scalar-relativistic r²SCAN gives an isolated Li⁰–Ni⁰ atom pair (spin-polarized (unrestricted), lowest state found) a net number of unpaired spins (0.3 Å apart) of 1, a net number of unpaired spins (0.35 Å apart) of 1, a net number of unpaired spins (0.4 Å apart) of 1, a net number of unpaired spins (0.45 Å apart) of 1, a net number of unpaired spins (0.5 Å apart) of 1 and a net number of unpaired spins (0.6 Å apart) of 1.